r²SCAN+U run on Ba4Bi3FeO12 in Im-3m finished: interband ε2 (3 eV) = 4.0, interband ε2 (5 eV) = 1.8
DFT (r2SCAN) run on Nb2FePt in P4/mmm finished: interband ε2 (3 eV) = 19, interband ε2 (5 eV) = 12
DFT (r2SCAN) run on RhCu3 in Pm-3m finished: interband ε2 (3 eV) = 14, interband ε2 (5 eV) = 5.4
DFT (r2SCAN) run on Mg4IrPdIn2 in P-6m2 finished: interband ε2 (0.5 eV) = 53, interband ε2 (0.75 eV) = 28, interband ε2 (1 eV) = 19, interband ε2 (1.25 eV) = 13, interband ε2 (1.5 eV) = 12, interband ε2 (2 eV) = 14